Computed values

| formula | space group | theory | remark | magnetic moment [μB per atom] |
|---|---|---|---|---|
| cubic Th3Pd20Ge6 | No. 225 | r2SCAN | - | 0.00 |
| trigonal Ti3Ge2N2 | No. 164 | r2SCAN | - | 0.00 |
| NiMoO4 | R-3 | r²SCAN+U+rVV10 | - | 0.00 |
| Ba2GaIrO2 | P4/nmm | r2SCAN | - | 0.00 |
| tetragonal Al2SnS4 | No. 97 | r2SCAN | - | 0.00 |
| cubic InTeCl | No. 198 | r²SCAN+rVV10 | - | 0.00 |
| orthorhombic CuSi2P3 | No. 36 | r2SCAN | - | 0.00 |
| rhombohedral Cu3HgTeI3 | No. 160 | r2SCAN | - | 0.00 |
| O3-LiCoO2 | - | HSE06 | - | 0.00 |
| rhombohedral Li8Cu6Te7 | No. 146 | r²SCAN+rVV10 | - | 0.00 |
| monoclinic Si12O23 | No. 5 | r2SCAN | - | 0.00 |
| SmYGe2 | P21/m | r2SCAN | 4f moments left out | 0.00 |
| MoSn15Ge16Si31N | P1 | r2SCAN | the magnetic order is undecided | 0.05 |
| monoclinic Li7AgCo8C32O32 | No. 8 | r2SCAN | - | 0.00 |
| monoclinic Mg2HgCd2Au2I12 | No. 11 | r2SCAN | - | 0.00 |
| CsCl-type MnHg | - | r2SCAN | - | 0.00 |
| hexagonal La5InN4 | No. 194 | r2SCAN | - | 0.00 |
| orthorhombic Ti15TeO32 | No. 42 | r²SCANh | - | 0.00 |
| tetragonal Mn5RhIr4Pd | No. 129 | r2SCAN | - | 0.00 |
| trigonal Ir2Pt | No. 164 | r2SCAN | - | 0.00 |
| tetragonal ZrSe | No. 129 | r2SCAN | - | 0.00 |
| orthorhombic CsC4 | No. 51 | r²SCAN+rVV10 | - | 0.00 |
| tetragonal FeCo2Al4 | No. 139 | r2SCAN | - | 0.03 |
| tetragonal Ir10Cu2Au18Be10Al5 | No. 87 | r2SCAN | - | 0.00 |
| tetragonal BaCu2CdO4 | No. 121 | PBEsol | - | 0.00 |
| orthorhombic NaHoCd2O4 | No. 65 | r2SCAN | 4f moments left out | 0.00 |
| rhombohedral TeO3 | No. 166 | r2SCAN | - | 0.00 |
| Hf7N7Te3 | P-6m2 | PBEsol | - | 0.00 |
| NaCl-type BaO | - | r²SCAN0 | - | 0.00 |
| orthorhombic Ta3Pd5Te2 | No. 38 | r2SCAN | - | 0.00 |
| orthorhombic KNb3O8 | No. 63 | HSE06 | - | 0.00 |
| CsTh6Al7Ge2Si9 | P-6m2 | r2SCAN | - | 0.00 |